{"formula": "aqueous-phase reaction between HF and Ge(OH)₃(OGeF(OH)₂) producing GeF₂(OH)₂ and Ge(OH)₄", "case": "1 mol dm⁻³ in pure water, undissociated forms, no explicit solvent", "xc": "LC-ωPBE-D3(BJ)/SMD//B3LYP-D4", "remark": "checked against only a few measurements; the continuum hydrates HF too weakly", "Gibbs energy of reaction at 25 °C [kJ/mol]": -21.1}
{"formula": "amorphous In-Zn oxide (In:Zn = 1:1)", "case": "In atom (with a share of the trapped electrons; neighbours O at 2.21, 2.22, 2.24, 2.40 and 2.46 Å; nearest metal Zn at 3.02 Å; 2.93 Å from the defect) at interstitial H (charge -1; as a hydroxyl; nearest metals In at 2.6 Å, Zn at 2.6 Å, In at 2.6 Å, Zn at 2.7 Å and In at 2.9 Å)", "xc": "LAK on r2SCAN geometries", "remark": "such values missed their lab check, which had only other elements; a learned potential made the glass; it may ionize in a larger cell; metals trap two of the electrons, and in HSE06 such forms are almost never as stable as charge +1", "quadrupole coupling C_Q of ¹¹⁵In [MHz]": 194, "field-gradient asymmetry η": 0.34}
{"formula": "electron-impact ion-pair formation from gas-phase Si(O)H₂ giving SiH₂⁺ and O⁻", "xc": "CCSD(T)//ωB97X-D3(BJ)", "remark": "not checked against measurements", "thermochemical threshold energy at 0 K [eV]": 13.95}
{"formula": "amorphous In-Ga-O with In:Ga = 1:5", "case": "Ga atom (neighbours O at 1.82, 1.89 and 1.91 Å; nearest metal Ga at 2.89 Å; 1.87 Å from the defect) with the most spin in its sphere at an O vacancy (charge +1; the missing O was bonded to 4 Ga; nearest metals Ga at 1.9 Å, Ga at 2.1 Å, Ga at 2.4 Å, Ga at 2.4 Å and Ga at 3.2 Å)", "xc": "r2SCAN", "remark": "a learned potential made the glass; this form is never the stable one in HSE06", "net s spin on the atom (in its PAW sphere) [electrons]": 0.127, "net p spin on the atom (in its PAW sphere) [electrons]": 0.112, "net d spin on the atom (in its PAW sphere) [electrons]": 0.009}
{"formula": "reaction RuO(OH)* → RuO* + OH* on Ru/Si-terminated CsCl-type RuSi(110)", "xc": "optB88-vdW//rev-vdW-DF2", "remark": "this method puts whole depositions too far uphill", "reaction energy (each species adsorbed separately) [eV]": 0.17}
{"formula": "C_i at the asymmetric Σ17 61.9° (1 -5 5)/(-7 -1 1) GB in fluorite CoSi₂", "case": "107 sites prescreened with a machine-learned potential, this one at rank 3 from the most stable, 0.99 solute atoms per square nanometre", "xc": "PBEsol", "remark": "not checked against measurements; may depend on the cell's size", "segregation energy from its most stable site in bulk CoSi2 (negative if bound) [eV]": -0.82}
{"formula": "amorphous form of InGaZnO₄", "case": "O atom (bonded to 2 In and 2 Ga at 1.96 to 2.17 Å), pristine, quenched model 7", "xc": "HSE06 on r2SCAN geometries", "remark": "such values missed their lab check; a learned potential made the glass", "quadrupole coupling C_Q of ¹⁷O [MHz]": 1.40}
{"formula": "EtOH adsorbed on fluorinated monoclinic HfO2(001), with 7.6 bridging F per nm²", "case": "coverage 0.95 per nm², intact", "xc": "RPA@PBEsol//r2SCAN+rVV10", "remark": "not checked against measurements; one of several forms of this termination; the surface is metastable, as it has a lower form", "adsorption energy (negative if bound) [eV]": -1.45}